DFT results

Task: estimate the r2SCAN meta-GGA result for TaMnB3 in Cmcm.
Answer: field gradient Vzz (Ta) 8.86 ×10²¹ V/m², field gradient's asymmetry (Ta) 0.65, quadrupole coupling size (Ta) 679 MHz, highest NQR line (Ta) 139 MHz, field gradient Vzz (Mn) -3.14 ×10²¹ V/m² and field gradient's asymmetry (Mn) 0.40

Task: estimate the r2SCAN meta-GGA result for Sr2AgRhO5 in Cmcm.
Answer: field gradient Vzz (Rh) -2.97 ×10²¹ V/m² and field gradient's asymmetry (Rh) 0.19